Computed values

Task: estimate the r2SCAN+U result for sodium iron double tungstate (P2/c, #13).
Answer: enthalpy of formation -2.15 eV atom⁻¹

Q: What does DFT-r2SCAN give for AlCr4 (I4/m, #87)?
A: The computed smallest valence-to-conduction band separation at the same k-point is 0.41 eV.

Q: What does DFT-r2SCAN give for CeHf3O8 (P1)?
A: The hole polaron level depth (ε_pol − E_VBM) is 1.48 eV and the self-trapped hole (STH) binding energy is 0.567 eV.

Q: What does DFT-HSE06 give for ordered K0.5Li0.5F (C2/c, #15)?
A: The computed band gap Eg is 8.78 eV.

Q: What does DFT-r2SCAN give for SnAu2O3 (P212121, #19)?
A: The volume per atom is 15.9 Å³/atom.

Q: What does RPBE give for L11 CuPt(0001) surface?
A: The adsorption energy of atomic oxygen at the GGA-RPBE level is 0.77 eV.

Task: estimate the r2SCAN, against HSE06's band edges result for interstitial Ag in Ca4GeN4 (P21/c).
Answer: donor level below the CBM 0.78 eV and depth of the deepest CTL from the closest band edge 0.78 eV

Task: estimate the DFT-r2SCAN result for Ti7Li5O16 (Pnnm, #58).
Answer: volume per atom 10.4 Å³/atom

Task: estimate the PBE0 result for OsAl7Y24O48 (Cm, #8).
Answer: enthalpy of formation -3.49 eV atom⁻¹

Q: What does DFT-r2SCAN give for chalcopyrite SnMgAs2?
A: The enthalpy of formation is -0.41 eV atom⁻¹.

Q: What does r2SCAN+U give for alpha-VSr2O4?
A: The crystallographic density Dx is 5.16 g/cm³ and the energy relative to competing phases is -10 meV atom⁻¹.

Q: What does DFT-r2SCAN give for Hg2CuTe3(100) surface (Imm2, #44)?
A: The E_surf is 0.26 J/m^2.

Task: estimate the DFT-r2SCAN result for β-AlAu2.
Answer: net spin moment 0.00 Bohr magnetons per atom

Task: estimate the DFT-r2SCAN result for NbHoSr2O6 (Fm-3m, #225).
Answer: enthalpy of formation -3.35 eV atom⁻¹

Q: What does DFT-r2SCAN give for SnZnDy (P63/mmc, #194)?
A: The modulus of rigidity is 50 GPa and the Young's modulus is 122 GPa.

Task: estimate the DFT-r2SCAN result for InCd6Li12(0001) surface (R-3, #148).
Answer: E_surf 0.61 J/m^2

Task: estimate the DFT-r2SCAN result for In2Se2S (Cc, #9).
Answer: volume per atom 29.1 Å³/atom

Q: What does DD-RSH-CAM with spin-orbit coupling give for Ca2La2MgTi3O12 (P1)?
A: The computed band gap Eg is 4.91 eV.

Q: What does DFT-HSE06 give for 2H-YCuO2 (P63/mmc)?
A: The computed band gap Eg is 3.95 eV.
As measured, YCuO2 (phase not stated) has an optical gap of 3.5 eV.

Task: estimate the B3LYP result for PdZn24Ca7O32 (P1, #1) (remark: the magnetic order is undecided).
Answer: net spin moment 0.03 Bohr magnetons per atom

Task: estimate the HSE06+D3 result for nitryl tetranitratoaurate (P21/c, #14).
Answer: computed band gap Eg 3.83 eV

Task: estimate the DFT-r2SCAN result for Be4TaZr (F-43m, #216) (remark: the magnetic order is undecided).
Answer: largest local moment 0.66 μB, saturation magnetisation μ_0M_s 0.00 T, absolute value of the spin polarization at EF 0.00 % and energy of the lowest non-ferromagnetic order relative to the ferromagnetic state -3 meV per magnetic atom

Q: What does DFT-HSE06 give for OsCd16Hg15O16Se16 (P1, #1)?
A: The computed band gap Eg is 0.00 eV.

Task: estimate the DFT-r2SCAN result for MnThSi2 (Cmcm, #63).
Answer: volume per atom 18.4 Å³/atom

Q: What does PET-MAD give for Nb7BaO9(001) surface (P4/mmm, #123)?
A: The ΔE_ads of undissociated H2O (relaxed and computed with an ML potential) is -0.89 eV.

Q: What does DFT-r2SCAN give for warwickite-type MgGaO4B?
A: The net spin moment is 0.00 Bohr magnetons per atom.

Q: What does r2SCAN+U, scaled to measurement give for AlCaNaSi2O7 (P21, #4)?
A: The r2SCAN+U-derived photon energy of Mn(II) emission is 2.05 eV.

Task: estimate the DD-r2SCANH with spin-orbit coupling result for Al2InN3 (Cmc21, #36).
Answer: DD-r2SCANH minimum direct gap minus fundamental gap 0.04 eV

Q: What does DFT-PBEsol give for Mn5B6 (Cmmm)?
A: The average surface energy of the equilibrium crystal shape is 2.719 J/m^2, the Wulff shape flatness is 1.05, the elongation ratio of the Wulff shape is 1.12 and the nanoparticle formation energy (size 5 nm) is -0.278 eV atom⁻¹.

Task: estimate the r2SCAN+rVV10 result for Sn3AgTe4 (P2/c, #13).
Answer: lowest antisite pair formation energy -0.01 eV

Task: estimate the DFT-r2SCAN result for In2Ba5Sb6(041) surface (Pbam, #55) (remark: on (041), N next to Ba, H to Ba and Sb).
Answer: dissociation barrier of adsorbed NH3 (r2SCAN) 1.15 eV, Ea(NH3(g) dissociative adsorption, r2SCAN) 0.37 eV and DFT-r2SCAN transition-state energy for bond cleavage in NH3 0.367 eV

Task: estimate the DFT-r2SCAN result for GaZnAgSe3 (I-42d, #122).
Answer: modulus of rigidity 22 GPa and Young's modulus 58 GPa